According to r2SCAN, corrected for spin-orbit coupling, BiVO₈Se₂ in P2₁/c has an E_f of -1.38 eV/atom.
According to PBE, beta-BeI₂ (remark: it relaxed far from the starting structure) has an E_f of -0.57 eV/atom. As measured, BeI2 (phase not stated) has a formation enthalpy of -0.665 eV/atom (298.15 K).
At the RPBE level, PtLa in Cmcm shows an E_f of -1.18 eV/atom. Experiment gives it a formation enthalpy of -199 kJ/mol (298 K, high temperature calorimetry).
According to BEEF-vdW, skutterudite CoAs3 in Im-3 has an E_f of -0.20 eV/atom.
At the SCAN level, Pd2ZrSn in Fm-3m shows an E_f of -0.80 eV/atom.
According to revPBE, HfAu in P4/nmm has an E_f of -0.53 eV/atom.
At the revPBE+D3 level, InBr₃ in C2/m shows an E_f of -0.84 eV/atom. When it is measured, the formation enthalpy is -97.2 kcal/mol (298 K).
According to revPBE, A15 V₃Ge in Pm3̄n has an E_f of -0.32 eV/atom. In the lab, it shows a formation enthalpy of -141.2 kJ/mol (cubic, 298 K).
According to vdW-DF2, Cu₂Mg Laves phase has an E_f of -0.18 eV/atom. Experimentally, it has a formation enthalpy of -33.9 kJ/mol (Cu2Mg type (C15), 298 K).
According to B3LYP, Cs2ZnGe3Se8 in P212121 (remark: it relaxed far from the starting structure) has an E_f of -0.76 eV/atom.
According to HSE06, GdN in Fm3̄m has an E_f of -1.60 eV/atom. Experiment gives it a formation enthalpy of -331 kJ/mol (rock salt).
According to r2SCANh, celestine (SrSO₄) has an E_f of -2.44 eV/atom. In the lab, it shows a formation enthalpy of -1453.1 kJ/mol, or -2.5101 eV/atom (298 K).
According to revTPSS, full-Heusler MnRh₂Ge has an E_f of -0.52 eV/atom.
At the rVV10 level, anglesite (PbSO₄) shows an E_f of -1.53 eV/atom. As measured, it has a formation enthalpy of -919.94 kJ/mol (anglesite, 298 K).
At the r2SCAN+rVV10 level, CoBaF₄ in Cmc2₁ shows an E_f of -3.26 eV/atom.
According to optB88-vdW, orthorhombic ScLaO₃ has an E_f of -3.85 eV/atom.